DFT results

When the (111) surface of Ag2Zn3 in C2/m (slab: large) is calculated with RPBE (remark: relaxed again to a volume 9% larger than its try's), the DFT (RPBE) adsorption energy for H* is 0.315 eV.
When Zr$_{5}$N$_{2}$ in No. 15 is calculated with RPBE, the DFT (RPBE) adsorption energy for H* is -1.065 eV.
We ran RPBE on a (211)-oriented LaMg$_{4}$Ni$_{2}$ surface in No. 136 and found that its DFT (RPBE) adsorption energy for H* is -0.56 eV, its DFT (RPBE) adsorption energy for S* is -2.35 eV and its RPBE adsorption energy difference E$_{ads}$(H) − E$_{ads}$(S) is 1.79 eV.
We ran RPBE on a (001)-oriented Hf$_{2}$Te surface in No. 12 and found that its DFT (RPBE) adsorption energy for H* is -0.55 eV, its DFT (RPBE) adsorption energy for S* is -2.10 eV and its RPBE adsorption energy difference E$_{ads}$(H) − E$_{ads}$(S) is 1.55 eV.